{"compound": "GaIn3AsPSb2", "space_group": "Cm", "system": "biaxial ε∥ = -0.5%, (001) plane", "method": "GGA-PBEsol", "remark": "without LO-TO splitting", "top optical phonon [cm⁻¹]": 331}
{"compound": "Ga2Al4PNAs4", "space_group": "Cm", "method": "PET-MAD-S 1.6 (machine-learned potential)", "remark": "without LO-TO splitting", "top optical phonon [cm⁻¹]": 592}
{"compound": "SnSrBa2Se3S", "space_group": "Pm", "method": "r2SCAN meta-GGA", "remark": "without LO-TO splitting", "top optical phonon [cm⁻¹]": 199}
{"compound": "MoLi2NaF6", "space_group": "R-3", "system": "+3% [0001] uniaxial strain", "method": "GGA-PBEsol", "remark": "without LO-TO splitting", "top optical phonon [cm⁻¹]": 521}